Al1 Br2 I1 (space group No. 12); HSE06+D3; mean distance from the Al site to its 6 nearest neighbours: 2.578 Å
ordered YSc0.5Al0.5N2 (space group No. 12); DFT-PBEsol; mean distance from the Al site to its 6 nearest neighbours: 2.205 Å
ordered Ba0.5Sr0.5AlF5 (space group No. 5); DFT-HSE06; mean distance from the Al site to its 6 nearest neighbours: 1.837 Å